Calculated properties

| crystal | space group | case | functional | remark | result |
|---|---|---|---|---|---|
| V2Be3Si | R-3m, No. 166 | - | r2SCAN meta-GGA | - | compression modulus 186 GPa |
| HfSn2O6 | P42/mnm, No. 136 | temperature: 300 | Boltzmann equation in PET-MAD, on a structure that the potential relaxed and DFT didn't | - | relative weight of the Wigner coherence term in κ_lat at 300 K (BTE with an ML interatomic potential) 1.44 %; relative contribution of four-phonon processes to the scattering of heat-carrying modes at 300 K, from the Boltzmann transport equation with a machine-learned potential 3.5 %; phonon MFP at 50% of cumulative κL at 300 K from the Boltzmann transport equation with an MLIP 84.1 nm; a-axis lattice thermal conductivity at 300 K (BTE, machine-learned potential) 24.77 W/(m K); lattice thermal conductivity along the b axis at 300 K from the Boltzmann transport equation with a machine-learning potential 24.77 W/(m K); c-axis lattice thermal conductivity at 300 K from the Boltzmann transport equation with a machine-learned potential 26.79 W/(m K) |
| Hf2O3 | P-4m2, No. 115 | - | r2SCAN meta-GGA | - | intrinsic resistivity at 300 K 116.4 μΩ-cm |
| Sc3TaC2N2 | R-3m, No. 166 | - | Meep, on r2SCAN | - | extinction ratio of the wire grid at 248 nm 46.4 dB; wire-grid polarizer transmittance at 248 nm 42 % |
| Li6Cu16Si7 | Fm-3m, No. 225 | - | r2SCAN meta-GGA | - | formation energy per atom -0.21 eV per atom |
| Si2B2O7 | Pmn21, No. 31 | - | r2SCAN meta-GGA | - | compression modulus 89 GPa |
| Tl2Si2O5(100) slab | Fm-3, No. 202 | - | r2SCAN meta-GGA | - | IP 5.79 eV |
| NiCuSi4 | P4/mmm, No. 123 | - | DFT (PBEsol) | - | total magnetic moment per atom 0.00 μ_B/atom |
| Sr2AgInP2H2 | P-4m2 | - | r2SCAN meta-GGA | - | crystallographic density Dx 4.92 g cm⁻³; E_hull (compound itself excluded from the hull) 55 meV/atom; cohesive energy Ec 3.19 eV per atom |
| Nb2Se9 | P-1, No. 2 | - | r2SCAN+rVV10 | - | mean atomic volume 26.0 Å³/atom |
| Y15Bi4Mg5AsSe15 | P4/mmm, No. 123 | - | r2SCAN+rVV10 | - | lowest intraband plasma frequency over all polarization directions 2.60 eV; maximum plasma frequency over all directions 4.32 eV; a-axis plasma energy ħω_p 4.32 eV; ħω_p,b 4.32 eV; c-axis plasma frequency 2.60 eV; rms Fermi velocity 6.43 10⁵ m/s |
| YZrB4 | P6/mmm | spin-orbit: if heavy | r2SCAN meta-GGA | - | Allen–Dynes logarithmic average frequency 43.2 meV; electron–phonon coupling constant times mean square phonon energy (r2SCAN, including any spin–orbit correction) 806 meV² |
| InAl2Sb3 | Cc, No. 9 | - | r2SCAN+rVV10 | - | compression modulus 54 GPa |
| Ga2AlP3 | P63mc, No. 186 | - | r2SCAN meta-GGA | - | total magnetic moment per atom 0.00 μ_B/atom |
| Mg2VO4 | I41/amd, No. 141 | - | r2SCAN+U | the magnetic order is undecided | maximum local moment m_max 0.76 μ_B; magnetic polarization J 0.16 T; energy change from FM to the most stable non-FM ordering 0.0 meV per magnetic atom |
| TaSi2N4 | P63/mmc, No. 194 | - | r2SCAN meta-GGA | - | maximum local moment m_max 0.28 μ_B; magnetic polarization J 0.00 T; energy change from FM to the most stable non-FM ordering -46 meV per magnetic atom |